Computed values

- Hf4TaN4 (I4/m), (001) surface, 6.8 Å film: PBEsol work function 3.12 eV
- (110)-oriented tetragonal MgIrZn surface (I4mm), 8.9 Å thick film: HSE06 work function 4.35 eV
- Ba3Ag5, (110)-cut slab, t ≈ 9 Å, outermost Ba atoms replaced with Sr: AM05 work function 1.93 eV
- (110)-oriented cubic V2MoMn surface (Fm-3m), 4.2 Å thick film: HSE06 work function 4.43 eV
- (11-20)-oriented rhombohedral LaPdAuAg surface (R3m), 4.6 Å thick film: r²SCAN (remark: doubtful) work function 4.07 eV
- Ag3Al7, (110)-cut slab, ~12 Å thick ({551} of the parent cubic lattice): PBEsol work function 4.12 eV
- (110)-oriented monoclinic Ca2RuRhO6 surface (C2/m), 5.9 Å thick film: WC work function 4.65 eV
- (110)-oriented tetragonal Ti5Ru4Al surface (P4/mmm), 8.7 Å thick film: HSE06 work function 4.71 eV
- VIrGa, (10-10)-cut slab, thickness ≈ 12 Å, indices referred to the ordered cell, Al substituted for the outermost Ga: PBEsol work function 4.73 eV
- (10-10)-oriented trigonal SrMgAu2Ga2 surface (P-3m1), 11.6 Å thick film: r²SCAN work function 4.36 eV
- (11-20)-oriented hexagonal Co4PtNi surface (P6/mmm), 6.0 Å thick film: PBEsol work function 5.08 eV
- rhombohedral manganese thiogallate (R3m), 2D sheet, 1-layer: LDA (remark: doubtful) work function 5.75 eV
- (110)-oriented tetragonal NiCu3 surface (P4/mmm), 5.3 Å thick film: r²SCAN+rVV10 work function 4.85 eV
- Zr2Ge, (101) film, about 10 Å thick, with Al for the outermost Ge: r²SCAN work function 3.58 eV
- (11-20)-oriented rhombohedral In3Se surface (R-3m), 3.9 Å thick film: rev-vdW-DF2 work function 4.15 eV
- cubic cesium hexabromotungstate(IV) (Fm-3m), (110) slab, 11.2 Å thick film: PBEsol work function 4.37 eV